Simulation summary

monoclinic zirconia, oxygen vacancy defect adjacent to a calcium dopant on a zirconium site, charge -1, spin 1/2, on the O site with 3 Zr at a mean 2.09 Å, about C1 symmetry, nucleus: Zr with 6 O at 2.05 to 2.27 Å, 3.48 Å from the atom with the most spin by DFT-HSE06 (remark: hardly checked against measurements for such a metal; the orbital term is left out, and may be large; the isotropic part lacks core polarization) → Zr-91 spin-dipolar hyperfine constant A_dip (A∥ = A_iso + 2A_dip) -12.1 MHz
HZO (Pc), yttrium dopant on a zirconium site adjacent to a fluorine dopant on an oxygen site, polar orthorhombic phase, Hf and Zr in alternate (001) planes, charge -1, spin 1/2, on the O site with 1 Hf and 2 Zr at a mean 2.11 Å, about C1 symmetry, nucleus: Zr with 7 O at 2.07 to 2.22 Å, 3.33 Å from the atom with the most spin by r2SCAN on HSE06 geometries (remark: hardly checked against measurements for such a metal; this charge is never the stable one; the orbital term is left out, and may be large; the isotropic part lacks core polarization; in a test radical the isotropic part was over 25% off the all-electron value) → Zr-91 spin-dipolar hyperfine constant A_dip (A∥ = A_iso + 2A_dip) -3.38 MHz